Compound; Method; Remark; Result
cyclo[CH(O)CH₂CH₂CHCHCH] surface species on ruthenium (101̄5); r2SCAN+rVV10//rev-vdW-DF2; the same calculation in rev-vdW-DF2 missed its lab check; formation energy relative to H₂O(g), CH₄(g) and H₂(g) 4.52 eV
SiF/Mo(110); rev-vdW-DF2; this method missed its lab check; formation energy relative to HF(g), SiH₄(g) and H₂(g) -2.66 eV